Computed values

According to DFT-r2SCAN, Sr2RuGa3 (P6_3/mmc, no. 194) has a Sr-4d N(E_F) per eV per Sr atom of 0.37, a Ru-4d N(E_F) per eV per Ru atom of 0.92, a Ga-4s N(E_F) per eV per Ga atom of 0.035 and a Ga-4p N(E_F) per eV per Ga atom of 0.44.
According to DFT-r2SCAN, CaIrIn5 (P4/mmm, no. 123) has a reflectance at 450 nm of 62 %, a reflectance at 550 nm of 61 %, a reflectance at 633 nm of 64 % and a reflectance at 650 nm of 64 %.